With transition-state theory on RPBE//r2SCAN+rVV10, we obtain for the reaction O-H* + O-Cu(hfac)* → (O)2Cu* + Hhfac (later ligand exchange; following O-H* + Cu(hfac)2 → O-Cu(hfac)* + Hhfac; the grafted Cu is bonded to one O and one OH of the surface) on amorphous SiO2 with 4.1 OH per nm² (1.45 nm² cell) (remark: r2SCAN+rVV10 missed its lab check on barriers; a higher saddle may lie on the way; a lower path may exist; may be largely strain; one patch of a glass that a learned potential made) a log10[k(100 °C)/s⁻¹] of -8.6, a log10[k(200 °C)/s⁻¹] of -4.1, a log10[k(300 °C)/s⁻¹] of -1.2 and a log10[k(400 °C)/s⁻¹] of 0.9.